DFT results

## low-density non-crystalline InGaZnO4 (mass density 5.53 g/cm³), Zn atom (bonded to 4 O; 2.86 Å from the defect) at interstitial H (charge -1; as H on metal; nearest metals Ga at 1.7 Å, Ga at 2.0 Å, Zn at 2.9 Å, Ga at 2.9 Å and Ga at 3.4 Å)
LAK on r²SCAN geometries results
remark: such values missed their lab check; a learned potential made the glass; usually not the lowest form at this charge; includes a lasting rearrangement of the glass; the sign means little, as η is near 1
nuclear quadrupole coupling constant C_Q of ⁶⁷Zn: 12.3 MHz